Within DFT (r2SCAN), Cu substituting for Au (next to 2 Ag and 10 Au) in AgAu7 [Fm-3m] (1 in 28) is found to have a lattice parameter a of 8.221 Å, an average distance from the dopant site to its 12 nearest neighbors of 2.857 Å and a ΔV_atom/V_atom of -0.897 %.
Within DFT (PBE), orthorhombic K5Sr2Sb3 [Fmmm, #69] is found to have a lattice parameter a of 8.127 Å, a length of lattice vector b of 8.128 Å and a c of 25.89 Å.
InAl3AsSb3 [R3m] was studied in DFT (r2SCAN), where its lattice parameter a equals 4.348 Å and its c equals 42.73 Å.
Within PBE+D3(BJ), P substituting for As in VAsO5 [Pmn21] (1 in 4) is found to have a lattice parameter a of 3.591 Å, a length of lattice vector b of 4.705 Å, a c of 10.72 Å, an average distance from the dopant site to its 5 nearest neighbors of 1.687 Å and a ΔV_atom/V_atom of -1.517 %.
PtAuIn4 [R-3m] was studied in DFT (PBE), where its lattice parameter a equals 4.639 Å, its c equals 22.84 Å, its theoretical density equals 9.965 g/cm³, its mean nearest-neighbour (NN) spacing equals 2.806 Å and its minimum interatomic distance equals 2.777 Å.
Within DFT (PBEsol), orthorhombic Sr2Au2AsBi [Amm2, #38] is found to have a lattice parameter a of 8.538 Å, a length of lattice vector b of 4.648 Å, a c of 8.077 Å, a theoretical density of 8.839 g/cm³, a mean nearest-neighbour (NN) spacing of 2.904 Å and an average bond length from As to its 3 closest atoms of 2.688 Å.
Experimentally, Si3N4 (P63/m) has a = 7.608, c = 2.91 Å (β). Within DFT (PBE), beta-Si3N4 [P63/m] is found to have a lattice parameter a of 7.661 Å and a c of 2.925 Å.
Ga3Te2Se [Cm] was studied in PBE+D3(BJ), where its lattice parameter a equals 16.96 Å, its length of lattice vector b equals 4.010 Å, its c equals 10.22 Å, its theoretical density equals 5.346 g/cm³, its mean nearest-neighbour (NN) spacing equals 2.522 Å and its angle between the a and c axes of the conventional cell equals 103.7 degrees.